Calculated properties

Formula	System	Theory	Remark	Transition level (+1/−1) below Ec [eV]
N on O's site in amorphous InGaZnO4	at an O site originally bonded to Ga at 1.84 Å, Ga at 1.88 Å, Zn at 2.03 Å	HSE06 (relaxed in HSE06)	a learned potential made the glass; not checked against measurements, and a related check on crystals missed; the RPA puts such levels lower in energy; one site in one model	0.93